* a shorted capacitor of polar (Pca21) Hf0.5Zr0.5O2 (111) between Pt(111) electrodes, 6 cation planes thick, ordered alloy, fcc Pt strained to fit the film, abrupt single-domain model, polarization counted from cubic fluorite, polarized from bottom to top, with one O vacancy just under cation plane 6 from the bottom (by its place in the cubic fluorite), on a site that is fourfold in the bulk, one per 45 Å², neutral cell: PBEsol on r2SCAN+rVV10 geometries (remark: not checked against measurements; an electrode reconstructed; includes a slide or shear of the stack; includes the electrode's rearranging) vacancy formation energy E_f (O2 reference at 0 K, no correction) 4.68 eV
* short-circuited Ir(111)/Hf0.5Zr0.5O2(111)/Ir(111) capacitor with the film in the ferroelectric Pca2_1 phase, 6 cation planes thick, ordered alloy, fcc Ir strained to fit the film, abrupt single-domain model, polarization counted from cubic fluorite, polarized from bottom to top, with one O vacancy just above cation plane 5 from the bottom (by its place in the cubic fluorite), on a site that is fourfold in the bulk, one per 45 Å², neutral cell: PBEsol on r2SCAN+rVV10 geometries (remark: not checked against measurements) vacancy formation energy E_f (O2 reference at 0 K, no correction) 5.32 eV